Simulation summary

Calculations on Cu1 La1 S2 (space group P2<sub>1</sub>/c) with r²SCAN yield a one-dimensional rms displacement of La atoms at 298 K of 0.083 Å, a one-dimensional rms displacement of Cu atoms at 298 K of 0.133 Å and a one-dimensional rms displacement of S atoms at 298 K of 0.088 Å.

Calculations on F6 Pt1 Zn1 (space group R-3) with r²SCAN yield a one-dimensional rms displacement of Zn atoms at 298 K of 0.095 Å, a one-dimensional rms displacement of Pt atoms at 298 K of 0.082 Å and a one-dimensional rms displacement of F atoms at 298 K of 0.115 Å.

Calculations on Ag1 In1 S2 (space group R-3m) with r²SCAN yield a one-dimensional rms displacement of Ag atoms at 298 K of 0.148 Å, a one-dimensional rms displacement of In atoms at 298 K of 0.100 Å and a one-dimensional rms displacement of S atoms at 298 K of 0.106 Å.

With r²SCAN, we obtain for Ba3 Mg1 O9 Rh2 (space group P6<sub>3</sub>/mmc) a one-dimensional rms displacement of Ba atoms at 298 K of 0.084 Å, a one-dimensional rms displacement of Mg atoms at 298 K of 0.073 Å, a one-dimensional rms displacement of Rh atoms at 298 K of 0.060 Å and a one-dimensional rms displacement of O atoms at 298 K of 0.089 Å.